First-principles data

* CaMg3Ge2 (space group C2/m): DFT (r2SCAN) field gradient Vzz (Ca) 2.57 ×10²¹ V/m², field gradient's asymmetry (Ca) 0.14, quadrupole coupling size (Ca) 2.54 MHz, highest NQR line (Ca) 0.543 MHz
* C12H13NO3S (space group P21, monoclinic): r2SCAN+rVV10 field gradient Vzz (N) -8.30 ×10²¹ V/m², field gradient's asymmetry (N) 0.34, quadrupole coupling size (N) 4.10 MHz, highest NQR line (N) 3.42 MHz, field gradient Vzz (S) 18.0 ×10²¹ V/m², field gradient's asymmetry (S) 0.97
* La3Rh2PtIn3 (space group P-62m, hexagonal): DFT (r2SCAN) field gradient Vzz (In) 2.58 ×10²¹ V/m², field gradient's asymmetry (In) 0.05, quadrupole coupling size (In) 48.2 MHz, highest NQR line (In) 8.03 MHz
* ZrTi4Se8 (space group R-3m): DFT (r2SCAN) field gradient Vzz (Zr) 1.83 ×10²¹ V/m², field gradient's asymmetry (Zr) 0.00, quadrupole coupling size (Zr) 7.78 MHz, highest NQR line (Zr) 2.33 MHz
* Y2NiRuZn (space group Imm2, orthorhombic): DFT (r2SCAN) field gradient Vzz (Y) -6.26 ×10²¹ V/m², field gradient's asymmetry (Y) 0.82, field gradient Vzz (Ni) -4.42 ×10²¹ V/m², field gradient's asymmetry (Ni) 0.98, quadrupole coupling size (Ni) 17.3 MHz, highest NQR line (Ni) 9.97 MHz
* SrBi2SnS6 (space group R3, rhombohedral): r2SCAN+rVV10 field gradient Vzz (Sr) 2.84 ×10²¹ V/m², field gradient's asymmetry (Sr) 0.00, quadrupole coupling size (Sr) 21.0 MHz, highest NQR line (Sr) 3.49 MHz, field gradient Vzz (Sn) -0.159 ×10²¹ V/m², field gradient's asymmetry (Sn) 0.00
* kesterite-type copper zinc tin selenide: DFT (r2SCAN) field gradient Vzz (Zn) 0.012 ×10²¹ V/m², field gradient's asymmetry (Zn) 0.00, quadrupole coupling size (Zn) 0.035 MHz, highest NQR line (Zn) 0.010 MHz, field gradient Vzz (Sn) -0.52 ×10²¹ V/m², field gradient's asymmetry (Sn) 0.00
* VMoNi4 (space group C2/m, monoclinic): DFT (r2SCAN) field gradient Vzz (V) 0.54 ×10²¹ V/m², field gradient's asymmetry (V) 0.20, quadrupole coupling size (V) 0.683 MHz, highest NQR line (V) 0.146 MHz, field gradient Vzz (Mo) 4.86 ×10²¹ V/m², field gradient's asymmetry (Mo) 0.79